Calculated properties

Within transition-state theory on HSE06-D3(BJ)//r2SCAN+rVV10, the reaction Mo(CO)6 → Mo(CO)5* + CO at a full inhibitor layer of isopropanol (bound by iPrOH + OH* → C3H7O* + H2O; 3.6 per nm²), less one molecule per cell, on amorphous Al$_{2}$O$_{3}$ with 7.2×10¹⁴ OH/cm² (A = 1.11 nm², P = 10 Pa) (remark: not checked against measurements; one patch of a glass that a learned potential made; the slab has a lower form; with estimated vibrations) is found to have a log10 of the site-normalised net rate (s⁻¹) at 150 °C, parallel reactions not considered of -11.8, a log10 of the site-normalised net rate (s⁻¹) at 250 °C, parallel reactions not considered of -9.6 and a log10 of the site-normalised net rate (s⁻¹) at 350 °C, parallel reactions not considered of -8.0.
Within transition-state theory on r2SCAN+rVV10, the reaction Ru(tmm)(CO)3 → Ru(tmm)(CO)3* (between the inhibitors; Ru(tmm)(CO)3 = tricarbonyl(trimethylenemethane)ruthenium) at a full inhibitor layer of ethanol (bound by EtOH → C2H5O* + ½ H2; 5.9 per nm²) on bare Mo(110) (1.54 nm² cell, gas at 10 Pa) (remark: not checked against measurements; from a constrained structure, not a true saddle; the inhibitors move aside, over an unknown barrier; the top may be a constrained point on the way into the layer; with estimated vibrations) is found to have a log10 of the site-normalised net rate (s⁻¹) at 150 °C, parallel reactions not considered of -9.0, a log10 of the site-normalised net rate (s⁻¹) at 250 °C, parallel reactions not considered of -7.8 and a log10 of the site-normalised net rate (s⁻¹) at 350 °C, parallel reactions not considered of -6.9.
Within transition-state theory on optB88-vdW//r2SCAN+rVV10, the reaction N-H* + MoCl5 → N-MoCl4* + HCl at a full inhibitor layer of (dimethylamino)trimethylsilane (bound by SiMe3(NMe2) + H* → SiC3H9* + C2H7N; 2.5 per nm²), less one molecule per cell, on a-Si$_{2}$N$_{2}$O surface with 1.7 NH$_{2}$ nm⁻², 3.4 OH nm⁻² and 3.4 NH nm⁻² (A = 1.18 nm², P = 10 Pa) (remark: not checked against measurements; its edge-sharing tetrahedra may be unusually reactive; one patch of a glass that a learned potential made; the slab has a lower form; with estimated vibrations) is found to have a log10 of the site-normalised net rate (s⁻¹) at 250 °C, parallel reactions not considered of -3.1, a log10 of the site-normalised net rate (s⁻¹) at 400 °C, parallel reactions not considered of -2.8 and a log10 of the site-normalised net rate (s⁻¹) at 550 °C, parallel reactions not considered of -2.6.
Within transition-state theory on rev-vdW-DF2//r2SCAN+rVV10, the reaction [C5H13O2Si]* + Ru(tmm)(CO)3 → [C5H13O2Si]Ru(tmm)(CO)2* + CO (Ru(tmm)(CO)3 = tricarbonyl(trimethylenemethane)ruthenium) at a full inhibitor layer of trimethoxy(propyl)silane (bound by Si(nPr)(OMe)3 + H* → SiC5H13O2* + CH4O; 2.5 per nm²) on amorphous HfO$_{2}$ with 6.7×10¹⁴ OH/cm² (A = 1.19 nm², P = 10 Pa) (remark: not checked against measurements; one patch of a glass that a learned potential made; with estimated vibrations) is found to have a log10 of the site-normalised net rate (s⁻¹) at 150 °C, parallel reactions not considered of -18.1, a log10 of the site-normalised net rate (s⁻¹) at 250 °C, parallel reactions not considered of -14.7 and a log10 of the site-normalised net rate (s⁻¹) at 350 °C, parallel reactions not considered of -12.4.
The reaction N-[C2H6ClSi]* + HfCl4 → N-HfCl3* + [C2H6ClSi]Cl at a full inhibitor layer of dichlorodimethylsilane (bound by SiMe2Cl2 + H* → SiC2H6Cl* + HCl; 2.6 per nm²) on amorphous Si3N4 with 4.3 NH2 and 4.3 NH per nm² (1.16 nm² cell, gas at 10 Pa) was studied in transition-state theory on rev-vdW-DF2//r2SCAN+rVV10 (remark: not checked against measurements; a higher saddle may lie on the way; its edge-sharing tetrahedra may be unusually reactive; one patch of a glass that a learned potential made; the slab has a lower form; with estimated vibrations), where its log10 of the site-normalised net rate (s⁻¹) at 150 °C, parallel reactions not considered equals -33.7, its log10 of the site-normalised net rate (s⁻¹) at 250 °C, parallel reactions not considered equals -27.8 and its log10 of the site-normalised net rate (s⁻¹) at 350 °C, parallel reactions not considered equals -23.7.
Within transition-state theory on optB88-vdW//r2SCAN+rVV10, the reaction Ge2H6 → GeH2(GeH3)* + H* (opening one of the surface's Si-Si bonds) on Si(100) (2×1) reconstructed surface with every dimer atom capped by one Cl (A = 1.18 nm², P = 10 Pa) (remark: r2SCAN+rVV10 missed its lab check on sticking probabilities; a lower path may exist; the product can fall back, so it assumes a further step that takes 1 s; with estimated vibrations) is found to have a log10 of the site-normalised net rate (s⁻¹) at 150 °C, parallel reactions not considered of -21.4, a log10 of the site-normalised net rate (s⁻¹) at 250 °C, parallel reactions not considered of -17.5, a log10 of the site-normalised net rate (s⁻¹) at 350 °C, parallel reactions not considered of -16.5 and a log10 of the site-normalised net rate (s⁻¹) at 450 °C, parallel reactions not considered of -16.1.
The reaction HfI4 → HfI3* + I* at a full inhibitor layer of acetic acid (bound by AcOH → C2H3O2* + ½ H2; 7.4 per nm²) on bare (110) face of tungsten (A = 1.48 nm², P = 10 Pa) was studied in transition-state theory on rev-vdW-DF2//r2SCAN+rVV10 (remark: not checked against measurements; from a constrained structure, not a true saddle; the final products' energy is unknown; with estimated vibrations), where its log10 of the site-normalised net rate (s⁻¹) at 150 °C, parallel reactions not considered equals -49.4, its log10 of the site-normalised net rate (s⁻¹) at 250 °C, parallel reactions not considered equals -40.4 and its log10 of the site-normalised net rate (s⁻¹) at 350 °C, parallel reactions not considered equals -34.2.
The reaction [C5H9O2]* + Hf(NMe2)4 → NMe2* + [C5H9O2]Hf(NMe2)3* (Hf(NMe2)4 = tetrakis(dimethylamido)hafnium) at a full inhibitor layer of pivalic acid (bound by tBuCOOH → C5H9O2* + ½ H2; 3.8 per nm²), less one molecule per cell, on bare (0001) face of ruthenium (A = 1.57 nm², P = 10 Pa) was studied in transition-state theory on r2SCAN+rVV10 (remark: not checked against measurements; a chelated product may be lower; a product has no bond to the surface, and might desorb; the product can fall back, so it assumes a further step that takes 1 s; with estimated vibrations), where its log10 of the site-normalised net rate (s⁻¹) at 150 °C, parallel reactions not considered equals -14.2, its log10 of the site-normalised net rate (s⁻¹) at 250 °C, parallel reactions not considered equals -12.8 and its log10 of the site-normalised net rate (s⁻¹) at 350 °C, parallel reactions not considered equals -12.8.
Within transition-state theory on HSE06-D3(BJ)//r2SCAN+rVV10, the reaction [C2H3O2]* + Hf(NMe2)4 → NMe2* + [C2H3O2]Hf(NMe2)3 (Hf(NMe2)4 = tetrakis(dimethylamido)hafnium) at a full inhibitor layer of acetic acid (bound by AcOH + OH* → C2H3O2* + H2O; 0.7 per nm²) on methylated amorphous SiO2 (a model of SiOCH), with 2.8 Si-CH3 and 1.4 OH per nm² (1.45 nm² cell, gas at 10 Pa) (remark: not checked against measurements; a higher saddle may lie on the way; an unconfirmed saddle; one patch of a glass that a learned potential made; the by-product is still bonded; the slab may have a lower form; with estimated vibrations) is found to have a log10 of the site-normalised net rate (s⁻¹) at 150 °C, parallel reactions not considered of -10.9, a log10 of the site-normalised net rate (s⁻¹) at 250 °C, parallel reactions not considered of -9.8 and a log10 of the site-normalised net rate (s⁻¹) at 350 °C, parallel reactions not considered of -9.1.
Within transition-state theory on optB88-vdW//r2SCAN+rVV10, the reaction O-H* + HfCl4 → O-HfCl3* + HCl on amorphous Ta2O5 with 4.7 OH per nm² (1.27 nm² cell, gas at 10 Pa) (remark: r2SCAN+rVV10 missed its lab check on sticking probabilities; a lower path may exist; one patch of a glass that a learned potential made; other bonds change too; the slab has a lower form; with estimated vibrations) is found to have a log10 of the site-normalised net rate (s⁻¹) at 150 °C, parallel reactions not considered of 4.1, a log10 of the site-normalised net rate (s⁻¹) at 250 °C, parallel reactions not considered of 4.1, a log10 of the site-normalised net rate (s⁻¹) at 350 °C, parallel reactions not considered of 4.1 and a log10 of the site-normalised net rate (s⁻¹) at 450 °C, parallel reactions not considered of 4.0.
The reaction Zr(NMe2)4 → Zr(NMe2)3* + NMe2* (with further changes of bonds; Zr(NMe2)4 = tetrakis(dimethylamido)zirconium) on Cu native-oxide surrogate, Cu$_{2}$O(100) with 5.6 bridging OH per square nanometer (A = 1.43 nm², P = 10 Pa) was studied in transition-state theory on rev-vdW-DF2//r2SCAN+rVV10 (remark: this method missed its lab check on sticking probabilities; crowded by its periodic images; includes a rearrangement of the surface; other bonds change too; the product can fall back, so it assumes a further step that takes 1 s; the saddle may be that of another motion; with estimated vibrations), where its log10 of the site-normalised net rate (s⁻¹) at 150 °C, parallel reactions not considered equals -1.6, its log10 of the site-normalised net rate (s⁻¹) at 250 °C, parallel reactions not considered equals -5.0, its log10 of the site-normalised net rate (s⁻¹) at 350 °C, parallel reactions not considered equals -7.3 and its log10 of the site-normalised net rate (s⁻¹) at 450 °C, parallel reactions not considered equals -8.9.
The reaction [C4H12NSi]* + Zr(NMe2)4 → NMe2* + [C4H12NSi]Zr(NMe2)3* (Zr(NMe2)4 = tetrakis(dimethylamido)zirconium) at a full inhibitor layer of bis(dimethylamino)dimethylsilane (bound by SiMe2(NMe2)2 → SiC4H12N* + C2H6N*; 1.1 per nm²) on bare TiN(100) (1.78 nm² cell, gas at 10 Pa) was studied in transition-state theory on r2SCAN+rVV10 (remark: not checked against measurements; a higher saddle may lie on the way; from a constrained structure, not a true saddle; other bonds change too; the product can fall back, so it assumes a further step that takes 1 s; with estimated vibrations), where its log10 of the site-normalised net rate (s⁻¹) at 150 °C, parallel reactions not considered equals -30.8, its log10 of the site-normalised net rate (s⁻¹) at 250 °C, parallel reactions not considered equals -27.4 and its log10 of the site-normalised net rate (s⁻¹) at 350 °C, parallel reactions not considered equals -26.2.